Calculated properties

| Crystal | Theory | Work of separation [J/m²] | Shortest distance across [Å] | Interface dipole [eV] |
|---|---|---|---|---|
| Ta2O5 (100) [C2/c] on top of CuInSe2 (101) [I-42d] | r²SCAN+rVV10 | 0.354 | 2.26 | -0.212 |